Simulation summary

Calculations on a sheet of TiCl2 (R3m) (1 layer) with r2SCAN+rVV10 yield an electron affinity of 3.3 eV. With TM, we obtain for the (110) facet of BiCaO2I (Cmcm) (20.9 Å thin film) an electron affinity of 2.4 eV.